DFT results

interstitial H in a stack of amorphous HfO2 between TiN(001) electrodes with 5.2 more O per nm², 9.9 Å from the electrode's outer plane at interface 1, in the amorphous HfO2, 8.6×10¹³ per cm² by HSE (remark: one site in one model; includes a wider rearrangement of the stack; only one void was searched; not checked against measurements) → defect formation energy for electrons exchanged with the electrode Fermi level, with respect to H2 molecules -0.58 eV
restructured a-Si3N4 with NH2 and NH groups after adsorption of 6.9 HCl molecules per nm², removal of one surface atom as SiCl4(g), cell area 1.16 nm² by r²SCAN+rVV10 (remark: not checked against measurements; a rebuilt layer, which a real surface needn't reach; an upper bound; one patch of a glass that a learned potential made) → lowest removal energy found among the sites, with any ligands supplied by the surface 4.22 eV
amorphous In-Ga oxide (In:Ga = 3:1), O atom (neighbours Ga at 1.81 Å (which has 4 O), Ga at 1.99 Å (5 O), In at 2.10 Å (6 O)), defect-free, quenched sample 2 by HSE06 ΔSCF on r²SCAN geometries (remark: not checked against measurements; a learned potential made the glass) → oxygen 1s core-level binding energy minus its mean value in the film without defects 0.20 eV
CO adsorbed on amorphous SiO2 with 4.1 OH per nm², coverage 0.69 per nm², intact by RPA+rSE@PBEsol//r²SCAN+rVV10 (remark: the same calculation in CCSD(T)-corrected RPA+rSE missed its lab check; one small patch, and a learned potential made the glass; the surface is metastable, as it has a lower form) → E_ads (negative for stable adsorption) -0.30 eV
P2Ru2Sr in I4/mmm, r²SCAN geometry by r²SCAN+SOC + Boltzmann transport with a constant mean free path (remark: the same calculation in r2SCAN missed its lab check) → ordinary RH (B ∥ a, B → 0, 295 K) 4.34 ×10⁻¹⁰ m³/C, normal Hall coefficient at 295 K in a weak magnetic field parallel to c (negative for n-type conduction) -3.33 ×10⁻¹⁰ m³/C, orientationally averaged weak-field ordinary Hall coefficient at 295 K 1.78 ×10⁻¹⁰ m³/C
bcc Mo(110) surface with one Al adatom per surface cell, 112 Å² surface supercell by r²SCAN → mean length of the Mo–Al bonds joining the added atoms to the substrate 2.72 Å
rutile TiO2 with 1 Al for Ti and 1 interstitial H in 8 formula units, lowest arrangement found, (110) film clamped to the lattice of IrO2, space group P1, the ideal rutile cell's axes a ≤ b, single domain at 0 K and fixed strain by r²SCAN+rVV10 with PBEsol's Born charges and ε∞ (remark: this method missed its lab check; the cell is polar, so this may be a frozen ferroelectric's response; undoped rutile TiO2 comes out much too soft) → smallest principal value of the zero-frequency dielectric tensor 45.2, middle eigenvalue of ε_static 77.0, maximum static dielectric eigenvalue ε_max 92.7
freestanding HfO2 membrane with (111) faces and 5 cation layers, derived from the polar oIII polymorph (Pca2_1), polar c axis, Cl⁻ adsorption on the positive face and H⁺ adsorption on the negative face, 1 of each per 45 Å² surface cell by one-shot HSE06 on r²SCAN+rVV10 orbitals and geometries (remark: not checked against measurements; sensitive to the arrangement of H; the k-mesh can miss a band edge) → depth of the bulk conduction band minimum below the vacuum level of the positive polar face 2.46 eV, bulk-based EA of the negatively polarized surface 1.05 eV
gaseous SiMe3I, name: iodotrimethylsilane by ωB97M-V//ωB97X-D3(BJ) (remark: not checked against measurements; spin-contaminated; the ion is at best metastable) → VDE (anion optimizes to a loose complex of fragments) 3.25 eV
wurtzite-type AlN with yttrium on 25% of the cation sites, segregated to every second (0001) plane, unstrained Al36Y12N48 supercell by r²SCAN+rVV10 → basal-plane static dielectric constant at fixed strain 10.19, clamped static relative permittivity along the c axis 10.49
4H-SiC(0001), with one OH on each top Si atom, O atom (bonded to O of the surface; accepting 2 H bonds from O) of adsorbed atomic O, coverage 1.02 per nm² by r²SCAN ΔSCF on r²SCAN+rVV10 geometries (remark: not checked against measurements; an idealized termination; at best metastable, as a reacted form is lower) → initial-state contribution to the oxygen 1s chemical shift from oxygen with 2 bonded hydrogen neighbours in H2O vapour 0.24 eV
the gas-phase dissociative electron attachment e⁻ + SnH2(OMe2) → SnH(OMe2) + H⁻ by PBE0-D3(BJ)//ωB97X-D3(BJ) (remark: not checked against measurements) → thermodynamic threshold energy at 0 K 2.06 eV
the aqueous cleavage of the Y-O bond of Y(OH)2(H2O)-OY(OH)2(H2O) (a cluster model of Y2O3) by water, 3 further explicit waters, in pure water, hydrolysis by ωB97M-V/SMD//B3LYP-D4 (remark: this method missed its lab check; in ωB97M-V/SMD it lies below a neighboring minimum, so is no barrier from that side; includes the metal's uptake of water; the metal may hold too few waters; forms with a further bridge, which can be much lower, were left out) → relative Gibbs free energy of the Y–O cleavage TS at 25 °C (separated reactants = 0) -7.8 kJ/mol
monoclinic Hf0.5Zr0.5O2 (P21/c) alloyed with Gd and Nb at 12.5% and 12.5% of the metal sites, respectively, stress-free, Hf12Zr12Gd4Nb4O64 SQS supercell, one configuration by DFT-LDA (remark: not checked against measurements) → average high-frequency dielectric constant ε∞ 5.33
wurtzite AlN with B on 8.33% of the cation sites, (0001) film at +1% biaxial strain, one quasi-random Al44B4N48 cell by r²SCAN+rVV10 (remark: this method missed its lab check) → thickness-mode electromechanical coupling coefficient kt² 7.7 %
polar orthorhombic (Pca21) HfO2 with Sc on 6.25% of the cation sites and compensating vacancies on 1.56% of the O sites, stress-free, one quasi-random Hf30Sc2O63 cell, single domain, axis 1 the long one and 3 along the polarization as counted from fluorite by HSE (remark: not checked against measurements) → elastic stiffness coefficient c44 (Voigt notation) 92 GPa, elastic stiffness coefficient c55 (Voigt notation) 84 GPa, elastic stiffness coefficient c66 (Voigt notation) 124 GPa